Simulation summary

With optB88-vdW, we obtain for an atomically thin sheet of 1T-HfS2 (4-layer) a conduction band minimum below the vacuum level of 5.44 eV.

With RPBE, we obtain for the (100) surface of ZrNiGe2 (Pmn21) (5.9 Å film) a DOS within ~0.2 eV of EF of 0.669 states/eV per atom.

With MACE-MPA-0+D3(BJ) (machine-learned potential), we obtain for SnGe2N4 (P21/m, No. 11) a wavenumber of the lowest-lying optical phonon at the Brillouin zone centre (negative if imaginary) of 75.10 1/cm.

With CHGNet 0.3.0+D3(BJ) (machine-learned potential), we obtain for ordered CdTe0.25S0.75 (P-43m, No. 215) a B0 of 52 GPa.

With DFT (PBE), we obtain for a neutral Ge vacancy in GeSi11 (P-4m2) (48-atom cell) (remark: doubtful) a cell spin magnetic moment of 0.327 Bohr magnetons and a largest on-site spin moment of 0.020 Bohr magnetons.

Calculations on ordered Ga0.75Al0.25As (010) (Cm, No. 8) (4.0 Å thick film) with PBE0@PBE yield a conduction band minimum below the vacuum level of 3.11 eV.

With HSE06 hybrid DFT, we obtain for a sheet of SnO (Pnma) (2 layers) a computed minimum direct band gap of 3.283 eV. In the lab, bulk SnO (P4/nmm) shows a smallest direct gap of 2.5 eV.

With LAK, we obtain for Ag (Fm-3m, No. 225) a DOS within ~0.4 eV of EF of 0.295 states/eV per atom.

With r2SCAN meta-GGA, we obtain for a neutral Ge vacancy defect (Vac_Ge) (next to 4 Ge) in PbGe3 (P-4m2, No. 115) (in the germanium-rich limit, using a cell of 32 atoms) (remark: doubtful: it includes the strain energy of another functional's geometry) a defect formation enthalpy ΔHf of 2.46 eV.

With DFT (PBE), we obtain for Al2CaSi2 (11-20) (P-3m1, No. 164) (4.2 Å thick film) an ionization potential (IP) of 4.40 eV.

Calculations on an atomically thin sheet of Ta2PdS3Te3 with DFT (PBE) yield a computed E_gap of 0.00 eV.

Calculations on ordered Mg0.2Zn0.8S (11-20) (R3m, No. 160) (5.8 Å thick film) with DFT (PBE) yield an ionization potential (IP) of 6.17 eV.